First-principles data

Compound & System & Theory & Remark & Energy relative to the same capacitor with a film that started polar [meV per formula unit] \\
\hline
shorted capacitor of tetragonal (P42/nmc) ZrO2 (100) between O-ended IrO2(100) electrodes & 8 cation planes thick, clamped to the polar phase's lattice, pseudocubic indices, fourfold axis in the plane along the polar phase's long axis, rutile IrO2 strained to fit the film, single domain & r²SCAN+rVV10 & not checked against measurements; an electrode reconstructed in the reference capacitor; an interface reacted in the reference capacitor; the film didn't stay polar in the reference capacitor & -1 \\